Simulation summary

Task: estimate the PET-MAD-S 1.6 (machine-learned potential) result for SrSnNCl (R3m).
Answer: energy of formation -1.1 eV per atom